First-principles data

Compound & Space group & Theory & Total magnetic moment per atom [μB/atom] \\
\hline
cubic Rb$_2$NaYbBr$_6$ & Fm$\bar{3}$m, No. 225 & r²SCAN+rVV10 & 0.00 \\